Computed values

O0.7143Nb0.2857 glass, holes trapped by the film itself, mean over sites | hybrid DFT (HSE06) (remark: this method missed its lab check; a learned potential made the glass) | vertical charge transition level above the VBM, charge +1 to 0 2.86 eV | vertical CTL (+1 → 0) depth from the CBM 1.45 eV